DFT results

| compound | space group | case | method | remark | surface energy γ [J/m²] |
|---|---|---|---|---|---|
| HfCu$_{2}$Al | #194 | (10$\bar{1}$0) slab, 10.8 Å thick layer | BEEF-vdW | doubtful: it includes the strain energy of another functional's geometry | 2.25 |
| CdHgTe2 | P3m1 | (11-20) surface, 9.2 Å film | HSE06 | - | 0.14 |
| Cd$_{2}$SeTe | #122 | (110) slab, 6.7 Å thick layer | PBEsol | - | 0.32 |
| MoPt$_{2}$ | #71 | (001) slab, 8.3 Å thick layer | r2SCAN | - | 2.44 |
| Pt5Cu4 | I4/mmm | (100) surface, 8.1 Å film | MACE-MPA-0 (machine-learned potential) | - | 1.62 |
| PtAl$_{4}$Si | #166 | (10$\bar{1}$0) slab, 7.3 Å thick layer | optB88-vdW | doubtful: it includes the strain energy of another functional's geometry | 1.23 |
| Au2Ag3 | C2/m | (001) surface, 9.1 Å film | vdW-DF-cx | doubtful: it includes the strain energy of another functional's geometry | 1.51 |
| Y$_{3}$Au$_{4}$Ga$_{2}$ | #12 | (001) slab, 7.7 Å thick layer | r2SCAN+SOC | doubtful: it includes the strain energy of another functional's geometry | 1.10 |
| YPdAuIn | F-43m | (110) surface, 4.8 Å film | r2SCAN | - | 1.00 |
| Rh$_{8}$Ni | #139 | (001) slab, 7.5 Å thick layer | vdW-DF3-opt2 | doubtful: it includes the strain energy of another functional's geometry | 2.78 |
| Ni$_{2}$As | #225 | (111) slab, 15.6 Å thick layer | SOGGA | - | 1.08 |
| KBr$_{3}$ | #166 | (10$\bar{1}$0) slab, 10.7 Å thick layer | r2SCAN | - | 0.12 |